| formula | system | functional | remark | core-level Ru 3d5/2 binding-energy shift (relative to the substrate's own line) [eV] | initial-state part of the Ru 3d5/2 shift (relative to the substrate's own line) [eV] | final-state (screening) part of the Ru 3d5/2 shift (relative to the substrate's own line) [eV] |
|---|---|---|---|---|---|---|
| bare RuAl(110) | surface Ru atom (bonded to 6 Al and 4 Ru, and to Cl of the adsorbate; 0.1 Å above the adsorbate-free surface's top heavy atom; one of 4 alike) beside intact adsorbed WCl6, coverage 1.00 per nm² | r²SCAN ΔSCF on r²SCAN+rVV10 geometries | its lab check passed, but had no case like this; at best metastable, as a reacted form is lower | -0.08 | 0.03 | -0.11 |